crystal, space group, system, theory, remark, result, measured
MgZn₄SSe₄, "R3m, #160", "(11-20) slab, 8.1 Å thick layer", GGA-PBE, -, theoretical direct band gap 2.082 eV, -
InGa₃Al₂N₆, "Pm, #6", "Pb_Al (site 2 of 2), substitution level 1/4", LDA, -, theoretical largest Eg near the Fermi energy 0.797 eV; theoretical E_gap (HOMO-LUMO) 0.000 eV, -
SnPtSe₄, "C2/m, #12", "two-dimensional (2D) nanosheet, layer number N = 1", LDA, doubtful: it includes the strain energy of another functional's geometry, ΔHf -0.3 eV/atom, -
BiSb₅Se₉, -, two-dimensional (2D) nanosheet, GGA-PBEsol, -, mean nearest-neighbor separation 2.819 Å; out-of-plane distance between the outermost atoms 6.867 Å; a-axis length 6.962 Å; average bond length from Bi to its 6 closest atoms 2.942 Å; average bond length from Sb to its 6 closest atoms 2.878 Å, -
Mg₂CdZnO₄, "P4/mmm, #123", "Na_Mg, substitution level 1/8", PET-OMat-S (machine-learned potential), -, ΔE_sub 2.3 eV, -
GeBi₂Te₄, "R-3m, #166", "two-dimensional (2D) nanosheet, 2-layer", LDA, -, energy of cleavage 0.3 J m-2, -
Pt₂NiCuAl₄, "C2, #5", -, r²SCAN+SOC, -, DOS within ~0.4 eV of EF 0.288 states/eV per atom, -
NbReSi, P-62m, "(10-10) surface, 5.9 Å film", r²SCAN, -, theoretical VBM–CBM gap 0.0 eV, "bulk NbReSi (FeTiSi type (oI36), Ima2): band gap 0 eV (a metal, no gap)"
monoclinic MoTe₂, -, -, LDA, -, DOS within ~0.4 eV of EF 0.367 states/eV per atom, -
AlAs, -, "v_As⁰, Al-rich environment, 32 atoms per supercell", MACE-MPA-0 (machine-learned potential), -, formation enthalpy 2.4 eV, -
Ga₂Al₃Sb₅, "C2, #5", "(100) slab, 9.7 Å thick layer", GGA-PBEsol, -, theoretical direct band gap 0.532 eV, -
CoPd2Ni, Cmmm, -, r²SCAN, -, magnetic moment per atom 0.9 μB/atom, -